Within PBEsol, from the optical spectrum, Be12SiB6 in Cm (wavelength: 633, thickness: 10) is found to have a plasma frequency of the Drude term of 4.95 eV.
Within r2SCAN, from the optical spectrum, Sc$_{2}$SbBr$_{2}$ in No. 164 is found to have a plasma frequency of the Drude term of 2.82 eV.